With r2SCAN shifted to the HSE06 gap, we obtain for monoclinic ScMoO4F (C2/m) a static index of refraction (electronic only) of 1.83, an electronic dielectric constant of 3.35, a 589 nm refractive index of 1.87, a long-wavelength refractive-index anisotropy of 0.055, a birefringence value (Δn) at λ = 589 nm of 0.061 and an Abbe coefficient of 28.